Simulation summary

AlAs₃Ga₂ in Imm2, No. 44 was studied in HSEsol, where its atomic volume equals 22 A^3/atom.
Within r2SCAN, Cu₂Si in P6₃/mmc, No. 194 is found to have a spin polarization of the current (negative for minority spin) of 0.00 %, a smallest unscreened plasma frequency for any polarisation direction of 6.03 eV, a free-carrier plasma frequency along the direction where it is highest of 7.02 eV, an electron mean free path–resistivity product λρ_0 of 10.7 10⁻¹⁶ Ω m², a product of bulk resistivity and mean free path along the most favourable axis of 8.7 10⁻¹⁶ Ω m² and a worst-axis ρλ product of 12.0 10⁻¹⁶ Ω m².
A (100)-oriented surface of AsCuMg in I-4c2, No. 120 was studied in r2SCAN (remark: may be polar), where its surface energy σ equals 0.9 J m-2.
Within r2SCAN, a (010)-oriented surface of As₂O₉Sb₂Tl₂ in P2₁/c, No. 14 is found to have an E_vac − E_VBM of 6.0 eV.
La₅OSn₃ in I4/mcm, No. 140 was studied in r2SCAN+rVV10, where its magnetic moment equals 0.1 Bohr magnetons per atom.
Within r2SCAN, GaNa₃O₄V₂ in R-3m, No. 166 is found to have a bulk modulus B of 84 GPa.
TaWC2 in P63/mmc was studied in r2SCAN, where its atomic volume equals 11 A^3/atom.
Within r2SCAN+rVV10, HfSc₂Se₆ in P-31m, No. 162 is found to have a mass density of 5.57 g/cc, a formation energy with respect to competing phases of 161 meV per atom, a cohesive energy of 4.94 eV atom⁻¹ and a DOS at the Fermi level of 0.49 per eV per atom.
Si₄TiW in P4/mmm, No. 123 was studied in r2SCAN, where its magnetic moment equals 0.0 Bohr magnetons per atom.
Within r2SCAN+rVV10, GeO₄Si in Cmmm, No. 65 is found to have a bulk modulus B of 289 GPa.
MgAl2GeO6 in R3 was studied in r2SCAN+U, where its atomic volume equals 9 A^3/atom.
SnTe₂Zn in R3m, No. 160 was studied in HSE06, where its theoretical direct band gap equals 1.12 eV, its mass density equals 5.63 g/cc and its formation energy with respect to competing phases equals 73 meV per atom.
Within r2SCAN, for the best-conducting or the mean polarisation, N₁₆ScTi₁₃ in P4/mmm, No. 123 is found to have a ħω_p of the lowest plasmon (most conductive polarisation or polarisation average) of 1.57 eV.
Mg₅O₈Sc₂ in I4/mmm, No. 139 was studied in r2SCAN, where its atomic volume equals 10 A^3/atom.
Within r2SCAN, Mg₇YZr₂ in P-6m2, No. 187 is found to have a formation energy per atom of 0.1 eV atom⁻¹.
Within r2SCAN, OS₃Si₂ in P-4n2, No. 118 is found to have a formation energy per atom of -1.3 eV atom⁻¹.
O₂RbTl in R-3m, No. 166 was studied in HSE06, where its theoretical bandgap energy equals 2.0 eV.
Within r2SCAN, Co2Al2Si in P-3m1 is found to have a mass density of 5.26 g/cc, a formation energy with respect to competing phases of 31 meV per atom, a cohesive energy of 4.71 eV atom⁻¹ and a DOS at the Fermi level of 0.59 per eV per atom.
Within r2SCAN+rVV10, a (010)-oriented surface of Au₅CsGa₈ in Cmmm, No. 65 is found to have a work function Φ of 2.7 eV.
Within r2SCAN, Ga₂GeN₄Zn in I-42m, No. 121 is found to have an atomic volume of 11 A^3/atom.
Within r2SCAN, with independent particles, N₂NbTa in P-6m2, No. 187 is found to have a k_film(365 nm) of 2.16 and a thin-film refractive index (n) at λ = 365 nm of 3.82.
A (011)-oriented surface of B₅ThY in Pc, No. 7 was studied in r2SCAN, where its surface energy σ equals 1.8 J m-2.
Within r2SCAN+U, a (11-20)-oriented surface of CrHfO₆Sb in P-31c, No. 163 is found to have a surface energy σ of 1.6 J m-2.
Within r2SCAN+rVV10, a (0001)-oriented surface of Ge₂PtS₂ in R-3, No. 148 is found to have a surface energy σ of 1.0 J m-2.
MgNiO₇P₂ in P1, No. 1 was studied in r2SCAN+U, where its bulk modulus B equals 120 GPa.
The (100) surface of LaInSb2 in Pnma was studied in r2SCAN, where its surface energy σ equals 0.6 J m-2.
B2 AlCo was studied in Meep, on r2SCAN, where its dense L/S contrast of the mask equals 98.0 % and its mask's best-focus shift between two pitches equals 6.1 nm.
Within derived from HSE06 and from r2SCAN's bands fitted to HSE06's (with spin-orbit coupling), BeTe in P63mc is found to have a theoretical band gap with SOC of 2.58 eV. In the lab, BeTe (F-43m) shows a band gap of 2.8 eV (indirect).
Within r2SCAN, FeMn₃Te₄ in P-3m1, No. 164 is found to have a formation energy per atom of -0.4 eV atom⁻¹.
Within r2SCAN, the (01-12) surface of Ga9Al3O17 in R3m (remark: may be polar) is found to have a surface energy σ of 1.2 J m-2.
Within r2SCAN, Sc2GaAl5 in I4mm is found to have a formation energy per atom of -0.4 eV atom⁻¹.
Within r2SCAN+U, Ba₂CuO₃ in Cmcm, No. 63 is found to have a theoretical absorption onset relative to the band gap of 0.01 eV, a birefringence Δn at 589 nm of 1.424 and a RI at 589 nm of 2.47.